Computed values

Within GGA-PBEsol, Mn3Ga2Si4 [Cmcm] is found to have a maximum on-site magnetic moment of 0.51 μB, a magnetization of 0.00 T, an absolute value of the spin polarization at E_F of 0.00 % and a min(E_non-FM) − E_FM of -9 meV per magnetic atom. Ir2Zn3Sn5 [P21] was studied in r2SCAN meta-GGA, where its ΔE_f equals -0.12 eV atom⁻¹. ScRu3Ge [P21/m] was studied in r2SCAN meta-GGA, where its ΔE_f equals -0.40 eV atom⁻¹. Sc5Pd2H6 [I4/mmm] was studied in r2SCAN meta-GGA, where its G-modulus equals 49 GPa and its Young's modulus (Y) equals 129 GPa.